With r2SCAN and r2SCAN+rVV10, we obtain for rhombohedral MgGa2Se4 [#166] an ε(0) of 10. Calculations on Bi2TeS2 [R3m] with r2SCAN+rVV10 yield a √⟨u_c²⟩ of Bi at 298 K of 0.125 angstrom, an rms displacement of Bi perpendicular to c at 298 K of 0.108 angstrom, a √⟨u_c²⟩ of Te at 298 K of 0.112 angstrom, an rms displacement of Te perpendicular to c at 298 K of 0.107 angstrom, a √⟨u_c²⟩ of S at 298 K of 0.115 angstrom and an rms displacement of S perpendicular to c at 298 K of 0.116 angstrom.